Calculated properties

C4H14Br2N2O (C2/c) was studied in r2SCAN+rVV10, where its modulus of the nitrogen nuclear quadrupole coupling e²Qq/h equals 1.07 MHz, its highest nuclear quadrupole resonance frequency of nitrogen equals 1.04 MHz, its electric field gradient Vzz at Br equals -5.18 ×10²¹ V/m², its EFG asymmetry parameter η at the Br site equals 0.89, its modulus of the bromine nuclear quadrupole coupling e²Qq/h equals 38.7 MHz and its highest nuclear quadrupole resonance frequency of bromine equals 21.7 MHz.

NaTl2MgBr5 (Cmc21) was studied in r2SCAN+rVV10, where its modulus of the magnesium nuclear quadrupole coupling e²Qq/h equals 1.94 MHz and its highest nuclear quadrupole resonance frequency of magnesium equals 0.540 MHz.

Pd8AlBi2 (C2/m) was studied in r2SCAN, where its modulus of the bismuth nuclear quadrupole coupling e²Qq/h equals 151 MHz and its highest nuclear quadrupole resonance frequency of bismuth equals 24.8 MHz.

Within r2SCAN, Ru2TaIn (P4/mmm) is found to have a modulus of the tantalum nuclear quadrupole coupling e²Qq/h of 691 MHz, a highest nuclear quadrupole resonance frequency of tantalum of 148 MHz, an electric field gradient Vzz at In of 4.39 ×10²¹ V/m², an EFG asymmetry parameter η at the In site of 0.00, a modulus of the indium nuclear quadrupole coupling e²Qq/h of 82.0 MHz and a highest nuclear quadrupole resonance frequency of indium of 13.7 MHz.

Within r2SCAN, BiMgTiO5 (P21/c) is found to have a modulus of the magnesium nuclear quadrupole coupling e²Qq/h of 4.53 MHz, a highest nuclear quadrupole resonance frequency of magnesium of 1.21 MHz, an electric field gradient Vzz at Ti of 4.13 ×10²¹ V/m², an EFG asymmetry parameter η at the Ti site of 0.24, a modulus of the titanium nuclear quadrupole coupling e²Qq/h of 24.7 MHz and a highest nuclear quadrupole resonance frequency of titanium of 5.25 MHz.

Within r2SCAN, Ba2MgIn3Sn4 (P-4m2) is found to have a modulus of the magnesium nuclear quadrupole coupling e²Qq/h of 0.373 MHz and a highest nuclear quadrupole resonance frequency of magnesium of 0.112 MHz.

Within r2SCAN+rVV10, TaNbTe4 (P-6m2) is found to have a modulus of the niobium nuclear quadrupole coupling e²Qq/h of 62.8 MHz and a highest nuclear quadrupole resonance frequency of niobium of 10.5 MHz.

Within r2SCAN, CaLaIn6 (P4/mmm) is found to have a modulus of the lanthanum nuclear quadrupole coupling e²Qq/h of 4.21 MHz and a highest nuclear quadrupole resonance frequency of lanthanum of 0.902 MHz.